First-principles data

crystal & symmetry & theory & remark & highest zone-center phonon frequency [cm-1] \\
\hline
Ti4Cr & I4/m & DFT (PBEsol) & without LO-TO splitting & 268 \\
Ga$_{2}$Cr$_{5}$Ti & P-4m2 & r2SCAN meta-GGA & without LO-TO splitting & 338 \\